the YGa2/Ga2AsP (001) interface was studied in r2SCAN with HSE06 band edges (remark: this method failed its lab check), where its φ_Bn equals 0.96 eV and its φ_Bp equals 0.85 eV. the Cd0.0625Mg0.9375S0.5625Se0.125Te0.3125/Zn0.6875Cd0.3125Se0.8125Te0.1875 heterojunction on InP(001) was studied in HSE06 with spin–orbit coupling, where its barrier height for electrons going from Cd0.0625Mg0.9375S0.5625Se0.125Te0.3125 to Zn0.6875Cd0.3125Se0.8125Te0.1875 equals -0.681 eV, its barrier height for holes going from Cd0.0625Mg0.9375S0.5625Se0.125Te0.3125 to Zn0.6875Cd0.3125Se0.8125Te0.1875 equals -0.374 eV, its calculated band gap E_g of Cd0.0625Mg0.9375S0.5625Se0.125Te0.3125 equals 2.728 eV and its calculated band gap E_g of Zn0.6875Cd0.3125Se0.8125Te0.1875 equals 1.674 eV. Be (0001) on top of YF3 (010) was studied in r2SCAN+rVV10 (remark: this method failed a lab check: a work of adhesion's change between two substrates), where its interfacial cleavage energy equals 0.30 J/m², its W_adh (upper limit 2 × metal surface energy) equals 0.30 J/m² and its Young–Dupré contact angle equals 148 deg. Within r2SCAN with HSE06 band edges, the crystalline Zr3TiN4/amorphous ZrO2 interface, with 7 interfacial O atoms per nm² (remark: a learned potential made the glass; doubtful) is found to have a φ_Bp of 3.451 eV.